First-principles data

isolated neutral Ta–Pb diatomic system, lowest state found, referenced to the free atoms | scalar-relativistic Hartree-Fock (remark: not checked against measurements) | potential energy of interaction with the atoms 0.45 Å apart: 7887.1 eV | potential energy of interaction with the atoms 0.5 Å apart: 5497.9 eV | potential energy of interaction with the atoms 0.6 Å apart: 2826.4 eV | potential energy of interaction with the atoms 0.7 Å apart: 1572.6 eV | potential energy of interaction with the atoms 0.8 Å apart: 916.5 eV | potential energy of interaction with the atoms 0.9 Å apart: 554.8 eV
isolated neutral Os–Tl diatomic system, lowest state found, referenced to the free atoms | scalar-relativistic Hartree-Fock (remark: not checked against measurements) | potential energy of interaction with the atoms 1 Å apart: 355.8 eV | potential energy of interaction with the atoms 1.1 Å apart: 228.6 eV
isolated neutral Lu–Hg diatomic system, lowest state found, referenced to the free atoms | scalar-relativistic PBE0 (remark: not checked against measurements) | potential energy of interaction with the atoms 2.8 Å apart: -0.237 eV
an isolated pair of neutral Ta and Hg atoms, lowest electronic state found, relative to the separate atoms | scalar-relativistic r2SCAN (remark: not checked against measurements) | potential energy of interaction with the atoms 0.45 Å apart: 7702.6 eV | potential energy of interaction with the atoms 0.5 Å apart: 5399.2 eV | potential energy of interaction with the atoms 0.6 Å apart: 2750.5 eV | potential energy of interaction with the atoms 0.7 Å apart: 1517.5 eV | potential energy of interaction with the atoms 0.8 Å apart: 875.1 eV | potential energy of interaction with the atoms 0.9 Å apart: 521.7 eV